Computed values

compound  theory  result
cubic HfN(100)/CrB-type TaB(010) interface  r2SCAN+rVV10  ideal work of separation (W_sep) 6.24 J/m^2; minimum distance across the interface d_min 2.20 Å; Φ(film) − Φ(substrate) -2.20 eV
hexagonal AlN(11-20)/tetragonal Si3Ge(112) [diamond structure (110)] interface  r2SCAN+rVV10  ideal work of separation (W_sep) 2.07 J/m^2; minimum distance across the interface d_min 1.80 Å; interface dipole -1.27 eV
tetragonal LaOF(001)/hexagonal WS2(0001) interface, lattice match 2  r2SCAN+rVV10  ideal work of separation (W_sep) 0.369 J/m^2; minimum distance across the interface d_min 2.87 Å; interface dipole 0.0387 eV
cubic SrCl2(110)/tetragonal HfO2(100) interface, lattice match 2  r2SCAN+rVV10  ideal work of separation (W_sep) 1.40 J/m^2; minimum distance across the interface d_min 2.48 Å; interface dipole -0.343 eV
cubic BaMoO3(100)/fcc Au(110) interface, lattice match 4  r2SCAN+rVV10  ideal work of separation (W_sep) 1.40 J/m^2; minimum distance across the interface d_min 3.28 Å; Φ(film) − Φ(substrate) -3.42 eV
monoclinic HfO2(10-1)/wurtz-stannite AgCd2GaS4(110) interface  r2SCAN+rVV10  ideal work of separation (W_sep) 0.687 J/m^2; minimum distance across the interface d_min 2.30 Å; interface dipole -0.298 eV
trigonal SnS2(0001)/ε-GaSe(0001) interface  r2SCAN+rVV10  ideal work of separation (W_sep) 0.267 J/m^2; minimum distance across the interface d_min 3.70 Å; interface dipole 0.211 eV
R-3m BaNiF6(10-10) on Pnna GeAsSe(001)  r2SCAN+rVV10  ideal work of separation (W_sep) 0.231 J/m^2; minimum distance across the interface d_min 2.84 Å; interface dipole 1.36 eV
Fm-3m MgO(100) on Fm-3m MgSe(100), fit 2  r2SCAN+rVV10  ideal work of separation (W_sep) 0.441 J/m^2; minimum distance across the interface d_min 2.05 Å; interface dipole -0.854 eV
Pnma CaTiO3(100) on P21/c La2Si2O7(011), fit 2  r2SCAN+rVV10  ideal work of separation (W_sep) 0.934 J/m^2; minimum distance across the interface d_min 2.28 Å; interface dipole 0.482 eV
cubic CaS(100)/cubic AlAs(100) interface  r2SCAN+rVV10  ideal work of separation (W_sep) 0.946 J/m^2; minimum distance across the interface d_min 2.38 Å; interface dipole -1.97 eV
Pmc21 AlInN2(110) [wurtzite (10-10)] on Pnma Ca2GeO4(100)  r2SCAN+rVV10  ideal work of separation (W_sep) 2.09 J/m^2; minimum distance across the interface d_min 1.91 Å; interface dipole 2.47 eV
Pm-3m SrTiO3(100) on Pm-3m BaZrO3(100)  r2SCAN+rVV10  ideal work of separation (W_sep) 1.42 J/m^2; minimum distance across the interface d_min 2.00 Å; interface dipole 1.25 eV
γ-AgI(100)/cubic MgSe2(100) interface  r2SCAN+rVV10  ideal work of separation (W_sep) 0.598 J/m^2; minimum distance across the interface d_min 2.61 Å; interface dipole 0.156 eV
hexagonal Ru7B3(10-10)/cubic ZrB12(100) interface  r2SCAN+rVV10  ideal work of separation (W_sep) 4.43 J/m^2; minimum distance across the interface d_min 1.88 Å; Φ(film) − Φ(substrate) 0.962 eV
Fm-3m PbSe(100) on Fm-3m LaP(100)  r2SCAN+rVV10  ideal work of separation (W_sep) 1.24 J/m^2; minimum distance across the interface d_min 2.94 Å; interface dipole 0.956 eV